DFT results

oxygen on a monolayer of Ru on Cd on Ag(111) at -2% strain by PET-MAD (a learned potential) → O adsorption energy at 1/4 ML -4.70 eV, O adsorption energy from 1/4 to 1/2 ML -4.06 eV, O adsorption energy from 1/2 to 1 ML -3.44 eV, upright O vibration at 1/4 ML 446 cm⁻¹
oxygen on the (111) face of aluminum subjected to +3% strain by r²SCAN (our DFT code) → O adsorption energy at 1/4 ML -4.45 eV, O adsorption energy from 1/4 to 1/2 ML -5.04 eV, change in work function at 1/4 ML 0.18 eV, upright O vibration at 1/4 ML 391 cm⁻¹
O* on the Ru(0001)-supported Rh monolayer with +4% applied strain by PET-MAD (a learned potential) → O adsorption energy at 1/4 ML -3.03 eV, O adsorption energy from 1/4 to 1/2 ML -2.52 eV, O adsorption energy from 1/2 to 1 ML -1.84 eV, upright O vibration at 1/4 ML 443 cm⁻¹
oxygen on a monolayer of Ta on W on Ta(110) by BEEF-vdW (Quantum ESPRESSO, free layers: 2, layers: 4, spin orbit: False) → O adsorption energy at 1/4 ML -4.92 eV, change in work function at 1/4 ML -0.03 eV
O on Fe(110) by BEEF-vdW (Quantum ESPRESSO) → O adsorption energy at 1/4 ML -3.26 eV, O adsorption energy from 1/4 to 1/2 ML -2.30 eV, O adsorption energy from 1/2 to 1 ML -1.41 eV, change in work function at 1/4 ML 0.58 eV
oxygen on Hf(0001) by r²SCAN (our DFT code) → O adsorption energy at 1/4 ML -6.39 eV, O adsorption energy from 1/4 to 1/2 ML -6.25 eV, O adsorption energy from 1/2 to 1 ML -5.64 eV, upright O vibration at 1/4 ML 446 cm⁻¹
oxygen on a monolayer of Mo on Tc(0001) at +3% strain by PET-MAD (a learned potential) → O adsorption energy at 1/4 ML -5.61 eV, O adsorption energy from 1/4 to 1/2 ML -5.18 eV, O adsorption energy from 1/2 to 1 ML -4.76 eV, upright O vibration at 1/4 ML 528 cm⁻¹
O* on the Au(111)-supported Pt monolayer with -2% applied strain by the mean of r²SCAN and BEEF-vdW → O adsorption energy at 1/4 ML -1.26 eV, O adsorption energy from 1/4 to 1/2 ML -0.678 eV, O adsorption energy from 1/2 to 1 ML 0.629 eV, change in work function at 1/4 ML -0.11 eV, upright O vibration at 1/4 ML 423 cm⁻¹, energy of swapping the top two layers under oxygen 0.39 eV/atom
O* on the Pt(111)-supported Tc monolayer with +2% applied strain by HSE06 (our DFT code) → O adsorption energy at 1/4 ML -4.10 eV, O adsorption energy from 1/4 to 1/2 ML -3.35 eV, O adsorption energy from 1/2 to 1 ML -2.91 eV, change in work function at 1/4 ML -0.31 eV
oxygen on Re_ML/W(110) by BEEF-vdW (Quantum ESPRESSO) → O adsorption energy at 1/4 ML -3.35 eV, O adsorption energy from 1/4 to 1/2 ML -3.11 eV, O adsorption energy from 1/2 to 1 ML -2.59 eV, change in work function at 1/4 ML 0.33 eV, upright O vibration at 1/4 ML 484 cm⁻¹
O* on the Os(0001)-supported Re monolayer with +2% applied strain by PET-MAD (a learned potential) → O adsorption energy at 1/4 ML -4.61 eV, O adsorption energy from 1/4 to 1/2 ML -4.61 eV, O adsorption energy from 1/2 to 1 ML -3.88 eV, upright O vibration at 1/4 ML 517 cm⁻¹
O adsorbed on a Be/Ni/Be(0001) sandwich structure strained by +7% by PET-MAD (a learned potential) → O adsorption energy at 1/4 ML -5.53 eV, O adsorption energy from 1/4 to 1/2 ML -5.84 eV, O adsorption energy from 1/2 to 1 ML -5.31 eV, upright O vibration at 1/4 ML 458 cm⁻¹